When N$_{\mathrm{O}}$ (site 3 of 7) in ordered Ge$_{0.2}$Si$_{0.8}$O$_2$ (Cm, No. 8) (site fraction 1/20) is calculated with r2SCAN+D3(BJ), the net spin magnetisation per cell is 1 Bohr magnetons and the largest local spin magnetic moment μ$_{spin}$ is 0.613 Bohr magnetons.
We ran r2SCAN+D3(BJ) on neutral v$_{\mathrm{Ba}}$ in CdBa$_2$Se$_2$F$_2$ (P$\bar{4}$m2, No. 115) (28-atom supercell) (remark: doubtful) and found that its net spin magnetisation per cell is 0.433 Bohr magnetons and its largest local spin magnetic moment μ$_{spin}$ is 0.068 Bohr magnetons.
When Ag substituting for Ni in NiTa2O6 (P42/mnm) (1 in 4) is calculated with LDA (remark: doubtful: the moment doesn't fit the electron count, so bands are partly filled on this k-mesh), the net spin magnetisation per cell is 5.667 Bohr magnetons and the largest local spin magnetic moment μ$_{spin}$ is 1.568 Bohr magnetons.
We ran GGA-PBEsol on P$_{\mathrm{O}}$ (3-fold site) in a sheet of PdSeO$_3$ (site fraction 1/18) and found that its net spin magnetisation per cell is 1 Bohr magnetons and its largest local spin magnetic moment μ$_{spin}$ is 0.149 Bohr magnetons.